First-principles data

When tetragonal MgAg2Cu (#139) (biaxially strained by -2.4% in the (110) plane) is calculated with r2SCAN+SOC, the density of states within about 0.2 eV of the Fermi level is 0.280 states/eV per atom, the mean Fermi velocity is 12.60 10⁵ m/s, the energy relative to the unstrained cell is 8.348 meV/atom and the mean in-plane stress, positive in tension is -3.699 GPa.

We ran DFT-r2SCAN on monoclinic Rb2BaThTe4 (#10) and found that its density is 5.039 g/cm³, its mean distance to the nearest neighbour is 3.337 Å, its lattice constant a is 8.498 Å, its lattice constant b is 4.806 Å, its lattice constant c is 8.907 Å and its β of the conventional cell is 107.9 °.